DFT results

formula & symmetry & system & functional & result \\
\hline
hexagonal HfNbN$_2$(11$\bar{2}$0) & No. 187 & thickness t = 7.6 Å & PBE & mean nearest-neighbor separation 2.128 Å; separation of the film's two opposite outermost atomic planes 6.089 Å; minimum nearest-neighbour distance 2.027 Å \\
CuTe2Br & P21/c & (010) surface, 12.0 Å film & PBE & mean nearest-neighbor separation 2.508 Å; separation of the film's two opposite outermost atomic planes 11.50 Å; minimum nearest-neighbour distance 2.374 Å \\
trigonal AlBN$_2$(11$\bar{2}$0) & No. 156 & thickness t = 4.3 Å & PBE & mean nearest-neighbor separation 1.615 Å; separation of the film's two opposite outermost atomic planes 3.279 Å; minimum nearest-neighbour distance 1.424 Å \\
trigonal ordered Mg$_{0.25}$Cd$_{0.25}$Zn$_{0.5}$O(11$\bar{2}$0) & No. 156 & thickness t = 8.4 Å & PBE & mean nearest-neighbor separation 1.979 Å; separation of the film's two opposite outermost atomic planes 7.399 Å; minimum nearest-neighbour distance 1.886 Å \\
Fe2PtNi & Pmmm & (110) surface, 6.4 Å film & PBE & mean nearest-neighbor separation 2.519 Å; separation of the film's two opposite outermost atomic planes 4.350 Å; minimum nearest-neighbour distance 2.479 Å \\
YAl3N4 & C2/m & (100) surface, 19.8 Å film & PBE & mean nearest-neighbor separation 1.997 Å; separation of the film's two opposite outermost atomic planes 18.86 Å; minimum nearest-neighbour distance 1.774 Å \\
RuNiAl2 & - & (110) film, about 10 Å thick, with Si for the outermost Al & PBEsol & mean nearest-neighbor separation 2.464 Å; thickness d from the bottommost to the topmost atom 8.376 Å; distance from a substituted site to the nearest host atom in the film 2.426 Å \\
orthorhombic TiVSi$_4$(110) & No. 22 & thickness t = 6.1 Å & PBE & mean nearest-neighbor separation 2.455 Å; separation of the film's two opposite outermost atomic planes 5.228 Å; minimum nearest-neighbour distance 2.429 Å \\
monoclinic NbSn$_2$Se$_6$ & No. 12 & two-dimensional structure, 1-layer-thick film & PBE+D3(BJ) & mean nearest-neighbor separation 2.647 Å; thickness d from the bottommost to the topmost atom 3.280 Å; length of lattice vector a 3.682 Å; cell parameter along the b axis 20.19 Å \\
As & Cmce & sheet, 2 layers & PBE+D3(BJ) & mean nearest-neighbor separation 2.477 Å; thickness d from the bottommost to the topmost atom 7.820 Å; mean layer spacing 5.396 Å \\
CuPt-ordered InP$_{0.5}$As$_{0.5}$(11$\bar{2}$0) & - & thickness t = 8.4 Å & PBEsol & mean nearest-neighbor separation 2.547 Å; separation of the film's two opposite outermost atomic planes 7.079 Å; minimum nearest-neighbour distance 2.518 Å \\
O1-nickel dioxide & - & two-dimensional structure, 2L & PBE+D3(BJ) & mean nearest-neighbor separation 1.880 Å; thickness d from the bottommost to the topmost atom 6.358 Å; mean layer spacing 4.464 Å \\
monoclinic PtPdGeSi(010) & No. 11 & thickness t = 7.2 Å & PBE & mean nearest-neighbor separation 2.416 Å; separation of the film's two opposite outermost atomic planes 5.621 Å; minimum nearest-neighbour distance 2.357 Å \\
rhombohedral LiFe$_6$Ge$_4$(0001) & No. 166 & thickness t = 12.8 Å & PBEsol & mean nearest-neighbor separation 2.433 Å; separation of the film's two opposite outermost atomic planes 11.52 Å; minimum nearest-neighbour distance 2.416 Å \\
SbGa2P2As & Imm2 & (100) surface, 5.9 Å film & PBE & mean nearest-neighbor separation 2.489 Å; separation of the film's two opposite outermost atomic planes 4.556 Å; minimum nearest-neighbour distance 2.369 Å \\
rhombohedral ordered Ga$_{0.6}$Al$_{0.4}$P(11$\bar{2}$0) & No. 160 & thickness t = 3.9 Å & PBEsol & mean nearest-neighbor separation 2.287 Å; separation of the film's two opposite outermost atomic planes 2.355 Å; minimum nearest-neighbour distance 2.282 Å \\
orthorhombic WMo$_2$Si$_6$(001) & No. 21 & thickness t = 6.6 Å & r2SCAN & mean nearest-neighbor separation 2.518 Å; separation of the film's two opposite outermost atomic planes 4.454 Å; minimum nearest-neighbour distance 2.442 Å \\
orthorhombic Be$_3$ZnO$_4$(010) & No. 38 & thickness t = 6.8 Å & PBE & mean nearest-neighbor separation 1.540 Å; separation of the film's two opposite outermost atomic planes 6.517 Å; minimum nearest-neighbour distance 1.443 Å \\
orthorhombic Ga$_2$InP$_2$As(010) & No. 44 & thickness t = 6.0 Å & PBEsol & mean nearest-neighbor separation 2.401 Å; separation of the film's two opposite outermost atomic planes 4.621 Å; minimum nearest-neighbour distance 2.350 Å \\
indium phosphide(110) & - & thickness t = 6.3 Å & PBE & mean nearest-neighbor separation 2.559 Å; separation of the film's two opposite outermost atomic planes 4.659 Å; minimum nearest-neighbour distance 2.540 Å \\
Mo3ReS8 & Cm, No. 8 & sheet, 1 layer & PBE+D3(BJ) & mean nearest-neighbor separation 2.393 Å; thickness d from the bottommost to the topmost atom 3.296 Å; length of lattice vector a 6.254 Å; cell parameter along the b axis 10.94 Å \\
graphite (carbon) & No. 194 & two-dimensional structure, 3L & rVV10 & mean nearest-neighbor separation 1.427 Å; thickness d from the bottommost to the topmost atom 6.800 Å; mean layer spacing 3.400 Å \\
tetragonal AgCuZn$_2$(110) & No. 123 & thickness t = 6.4 Å & PBE & mean nearest-neighbor separation 2.603 Å; separation of the film's two opposite outermost atomic planes 4.382 Å; minimum nearest-neighbour distance 2.517 Å \\
monoclinic Hf$_2$CN(010) & No. 12 & thickness t = 8.1 Å & PBE & mean nearest-neighbor separation 2.199 Å; separation of the film's two opposite outermost atomic planes 6.486 Å; minimum nearest-neighbour distance 2.135 Å \\
monoclinic IrRh$_5$(100) & No. 12 & thickness t = 19.9 Å & PBE & mean nearest-neighbor separation 2.687 Å; separation of the film's two opposite outermost atomic planes 17.63 Å; minimum nearest-neighbour distance 2.665 Å \\
cubic sodium thioarsenate(001) & No. 217 & thickness t = 17.5 Å & PBEsol & mean nearest-neighbor separation 2.436 Å; separation of the film's two opposite outermost atomic planes 16.61 Å; minimum nearest-neighbour distance 2.177 Å \\
trigonal Ge$_3$C(11$\bar{2}$0) & No. 156 & thickness t = 7.1 Å & LDA & mean nearest-neighbor separation 2.062 Å; separation of the film's two opposite outermost atomic planes 6.812 Å; minimum nearest-neighbour distance 1.892 Å \\
hexagonal boron nitride & No. 187 & two-dimensional structure, 4L & rVV10 & mean nearest-neighbor separation 1.455 Å; thickness d from the bottommost to the topmost atom 9.943 Å; mean layer spacing 3.314 Å \\
rhombohedral ordered GaP$_{0.25}$As$_{0.75}$(11$\bar{2}$0) & No. 160 & thickness t = 8.0 Å & PBE & mean nearest-neighbor separation 2.428 Å; separation of the film's two opposite outermost atomic planes 6.652 Å; minimum nearest-neighbour distance 2.348 Å \\
copper & - & thin (111)-oriented layer, thickness ≈ 10 Å, Ni substituted for the outermost Cu & PBE & mean nearest-neighbor separation 2.519 Å; thickness d from the bottommost to the topmost atom 8.286 Å; distance from a substituted site to the nearest host atom in the film 2.508 Å \\
hexagonal CaEu(11$\bar{2}$0) & No. 187 & thickness t = 7.8 Å & PBE & mean nearest-neighbor separation 3.826 Å; separation of the film's two opposite outermost atomic planes 6.118 Å; minimum nearest-neighbour distance 3.766 Å \\
TiPtSi2 & - & (010) film, about 9 Å thick (on the ordered crystal's own axes), with Ge for the outermost Si & PBE & mean nearest-neighbor separation 2.443 Å; thickness d from the bottommost to the topmost atom 9.297 Å; distance from a substituted site to the nearest host atom in the film 2.624 Å \\